crystal & space group & system & functional & remark & result \\
\hline
gallium on the silicon site near the interface of SiO$_{2}$ on polar-face Al$_{0.25}$Ga$_{0.75}$N & - & a-SiO$_{2}$/Al$_{0.25}$Ga$_{0.75}$N(000$\bar{1}$) N-face, interface 2, 1.2 Å into the a-SiO$_{2}$, site bonded to 1 N and 3 O & HSE06 & one site in one model & total spin magnetisation in charge state +1 0.00 Bohr magnetons; shortest bond length of the Ga atom, to O, charge state +1 1.760 Å; net atomic charge on the Ga atom from IAO population analysis, charge state +1 1.13 e \\
amorphous phase of In-Ga-Zn-O with 5:1:3 cation stoichiometry & - & In atom (bonded to 6 O; 3.77 Å from the defect) at an O vacancy (charge +2; the missing O was bonded to 2 In and 1 Ga; nearest metals In at 1.4 Å, In at 2.5 Å, Zn at 2.9 Å, Ga at 3.0 Å and Zn at 3.3 Å) & r2SCAN & such values missed their lab check, which had only other elements; a learned potential made the glass; includes a lasting rearrangement of the glass & ¹¹⁵In NQCC (C_Q) -335 MHz; quadrupole asymmetry parameter η 0.64 \\
vacant O site in amorphous In–Ga–Zn oxide (In:Ga:Zn = 2:3:1) & - & N = 174 atoms, sample 4 & HISS + transition-state theory with r2SCAN prefactors & a learned potential made the glass; not checked against measurements; corrected for the glass's own relaxation & log D (base 10, D in cm²/s) at 100 °C with E$_{F}$ pinned at the CBM and trapping in the 0 charge state -22.6; log D (base 10, D in cm²/s) at 200 °C with E$_{F}$ pinned at the CBM and trapping in the 0 charge state -17.9; log D (base 10, D in cm²/s) at 300 °C with E$_{F}$ pinned at the CBM and trapping in the 0 charge state -14.9; log D (base 10, D in cm²/s) at 400 °C with E$_{F}$ pinned at the CBM and trapping in the 0 charge state -12.7 \\
amorphous In-Zn oxide (In:Zn = 1:2) & - & O atom (bonded to 2 In and 2 Zn at 1.94 to 2.41 Å), defect-free, quenched sample 4 & HSE06 on r2SCAN geometries & such values missed their lab check; a learned potential made the glass & ¹⁷O quadrupole coupling constant (C_Q) -2.55 MHz \\
α-quartz silicon(IV) oxide & P3$_{2}$21, #154 & $\mathrm{Li_{Si}}$ defect & DD-RSH-CAM & this charge state isn't settled & Li displacement from the ideal lattice site, charge state -1 0.33 Å \\
VN (vanadium(III) nitride) & P$\bar{6}$m2, #187 & $\mathrm{Li_{V}}$ defect & r2SCAN & not checked against measurements & solution energy of Li relative to bulk Li and bulk V 2.94 eV \\
N dangling bond (backed by two Si) with added H near the interface of SiO2 on Si3N4 (model 2) & - & z = 1.6 Å into amorphous Si$_{3}$N$_{4}$, with z = 0 at interface 2 & HSE06 & one site in one model & total spin magnetisation in charge state +1 1 Bohr magnetons; largest local magnetic moment by Hirshfeld analysis, on N, charge state +1 0.54 Bohr magnetons \\
CHC adsorbed on Ir(111) with an N precoverage of 3.9 nm⁻² & - & A = 1.03 nm² & RPBE//rev-vdW-DF2 & the same calculation in rev-vdW-DF2 missed its lab check on clean surfaces & formation energy referenced to gas-phase CH$_{4}$ and H$_{2}$ 3.79 eV; change in adsorbate binding energy from the clean surface (positive = weakened, negative = strengthened) 0.58 eV \\
Ti (titanium) & P6$_{3}$/mmc, #194 & freestanding 2.9 nm (10$\bar{1}$1) film, 26-atomic-layer slab, Ti termination on both sides, each cut 0.37 Å above the adjacent layer, 300 K, current ∥ [1$\bar{2}$10] & r2SCAN & not checked against measurements; magnetic here, unlike the bulk, perhaps spuriously; functionals differ widely on its moments & Sharvin conductance per unit width 19.8 G₀/nm; G$_{ballistic}$/A 0.529 ×10¹⁵ S/m²; Sharvin conductance per unit area relative to the bulk value 0.864; conductivity normalised by its bulk value at the same constant τ 0.794; majority-spin fraction of the ballistic conductance 48 % \\
Si (elemental silicon) & - & ($\mathrm{Te_{Si}}$ + $\mathrm{Te_{Si}}$) complex, μ$_{tot}$(q = +1) = 1 μB, μ$_{tot}$(q = 0) = 0 μB & DD-r2SCAN & depends on the cell's size; such values missed their lab check & emission bandwidth at 0 K for electron capture by a center of charge +1 0.03 eV; PL band width W(0 K) for hole capture by the 0 state 0.03 eV \\
rutile germanium(IV) oxide & - & $\mathrm{Cu_{Ge}}$ defect, μ$_{tot}$(q = +1) = 4 μB, μ$_{tot}$(q = 0) = 3 μB & HSE06 & from an extrapolated curve; such barriers missed their lab check, and real ones can be far lower & classical barrier for electron capture at charge state +1 (configuration-coordinate diagram) 1.60 eV; E$_{b}$ (Marcus), electron capture, q = +1 1.72 eV; classical activation energy for hole capture at charge 0, from the CC diagram 0.23 eV; Marcus barrier for hole capture in charge state 0 0.23 eV \\
HfB2 & P6/mmm & N trapped at a vacancy of B, N next to 2 B & r2SCAN & not checked against measurements & ZPE-uncorrected E$_{bind}$(N_i–vacancy) with attraction taken as positive 2.80 eV; vacancy trapping energy of interstitial nitrogen with zero-point correction (positive when trapping is favorable) 2.85 eV \\
amorphous In-Ga mixed oxide with a molar In-to-Ga ratio of 1:2 & - & O atom (bonded to 2 In and 2 Ga; 2.75 Å from the defect) at interstitial H (charge +1; as a hydroxyl; nearest metals Ga at 2.4 Å, Ga at 2.5 Å, In at 2.5 Å, Ga at 2.6 Å and In at 2.8 Å) & LAK on r2SCAN geometries & such values missed their lab check; a learned potential made the glass & ¹⁷O quadrupole coupling constant (C_Q) 2.78 MHz \\
CH$_{3}$OH* → CH$_{3}$* + OH* on Ru(10$\bar{1}$5) precovered with 8.9 O atoms/nm² & - & A = 1.35 nm² & harmonic transition-state theory on RPBE//rev-vdW-DF2 & the layer rearranges into a higher form than its reference, and a lower one may exist; the search may have missed a lower arrangement of the layer & log₁₀(k_−1/s⁻¹), reverse step, per site with θ = 1 for each reacting adsorbate, T = 300 °C -0.5 \\
amorphous In-Zn oxide (In:Zn = 2:1) & - & O atom (bonded to 2 In and 2 Zn; 2.84 Å from the defect) at an O vacancy holding one H (charge +1; as H on metal; the missing O was bonded to 3 In and 1 Zn; nearest metals In at 2.1 Å, Zn at 2.4 Å, In at 2.6 Å, In at 2.7 Å and In at 3.0 Å) & HSE06 on r2SCAN geometries & such values missed their lab check; a learned potential made the glass; includes a lasting rearrangement of the glass & ¹⁷O quadrupole coupling constant (C_Q) -2.06 MHz \\
ordered AlSb$_{0.75}$As$_{0.25}$ & P$\bar{4}$3m, #215 & $\mathrm{Cl_{i}}$ defect, alloy with an ordered atomic arrangement & r2SCAN+rVV10 & - & minimum Cl–Al interatomic distance in charge state +1 2.26 Å \\
amorphous In-Zn mixed oxide with a molar In-to-Zn ratio of 5:1 & - & O atom (bonded to 3 In and 1 Zn; 3.22 Å from the defect) at an O vacancy holding one H (charge -1; as H on metal; the missing O was bonded to 4 In; nearest metals In at 2.0 Å, In at 2.2 Å, In at 2.3 Å, In at 2.4 Å and Zn at 3.3 Å) & LAK on r2SCAN geometries & such values missed their lab check; a learned potential made the glass; it may ionize in a larger cell; metals trap two of the electrons, and in HSE06 such forms are almost never as stable as charge +1 & ¹⁷O quadrupole coupling constant (C_Q) 2.92 MHz \\
IrSi (iridium monosilicide) & Pnma, #62 & freestanding 1.26 nm (001) film, 16-atomic-layer slab, Si-terminated on both sides, unrelaxed spacing of 0.89 Å to the subsurface Ir layer & PBEsol on rescaled r2SCAN geometries & not checked against measurements & formation energy per atom relative to the parent bulk crystal at 0 K 0.348 eV per atom; energy relative to bulk, normalised to the nominal surface area (T = 0 K) 2.48 J/m2 \\
Ta diffusion along the coincidence interface of Mo(110) with β-Si3N4(0001) & - & matched at 15:2 surface cells, rotated by 19.5°, Si3N4 strained by 3.6% and 1.5% & r2SCAN & this method missed its lab check; an idealized interface & segregation energy from the Mo lattice interior, most stable bulk site as reference (negative = stable segregation) -0.42 eV \\
clean (010)-oriented NiSi surface (Pnma convention, b shorter than a and c) & - & N atom (bonded to 2 C and Hf, and to Si of the surface; one of 2 alike) of intact adsorbed Hf(NEtMe)4, adsorbate coverage of 0.44 per nm² & r2SCAN ΔSCF on r2SCAN+rVV10 geometries & not checked against measurements; the thin slab distorts; the surface is metastable, as it has a lower form & core-level N 1s binding-energy shift (relative to N bonded to 2 C and Hf in gaseous Hf(NEtMe)4, after adding the adsorbate-free surface's work function) 1.39 eV; initial-state part of the N 1s shift (relative to N bonded to 2 C and Hf in gaseous Hf(NEtMe)4, after adding the adsorbate-free surface's work function) 3.42 eV; final-state (screening) part of the N 1s shift (relative to N bonded to 2 C and Hf in gaseous Hf(NEtMe)4, after adding the adsorbate-free surface's work function) -2.03 eV \\
Nb_6 on single-layer WS$_{2}$ & - & lowest-energy structure found, unreacted with the surface & rev-vdW-DF2 & the same calculation in r2SCAN+rVV10 missed its lab check; the intact adatom is only metastable & per-atom dissociation energy of the supported cluster into isolated adatoms 2.72 eV; binding energy of one atom to the rest of the adsorbed cluster, relative to an isolated adatom (positive if bound) 3.75 eV \\
Zn/Zn(0001), single adatom at a B-type step & - & - & r2SCAN+rVV10 & this method missed its lab check on barriers & upper-terrace diffusion barrier (hopping) 0.025 eV; barrier to adatom hopping along the ascending step edge, on the lower terrace side 0.278 eV; energy barrier for an adatom at the upper step edge to hop down to the lower terrace 0.001 eV; E$_{ES}$ (hopping), descent saddle relative to terrace saddle -0.021 eV; E$_{a}$ for step descent by exchange (initial state at the upper step edge) 0.052 eV; Ehrlich-Schwoebel (ES) barrier, exchange mechanism, as descent saddle minus terrace saddle 0.030 eV \\
isolated W adatom on Pt(111) under 3% biaxial tensile strain & - & - & RPBE & not checked against measurements; the adatom is metastable, as it's lower once it enters or rearranges the surface & ΔE$_{hop}$, easy direction 0.534 eV \\
BH$_{3}$ adsorbed on Mo(321) with an Br precoverage of 6.3 nm⁻² & - & A = 1.11 nm² & rev-vdW-DF2 & - & sum of net atomic Bader charges over the adsorbate -0.79 e; adsorption-induced work function change 0.11 eV; maximum harmonic vibrational wavenumber of the adsorbate 2052 cm^-1 \\